First-principles data

compound  system  method  remark  TS Mo···Cl distance (bond cleavage) [Å]  Bader charge on the adsorbate in the transition state (net) [e]  zero-point energy correction to the forward activation energy [eV]
dissociation of adsorbed MoOCl4 into adsorbed MoOCl3 and Cl on the H-covered, Si-terminated Mo3Si(110) surface (14.8 H nm⁻²)  1.35 nm² cell  rev-vdW-DF2  the saddle has no imaginary mode on a rigid slab; the layer rearranges into a higher form than its reference, and a lower one may exist  3.32  -2.30  -0.01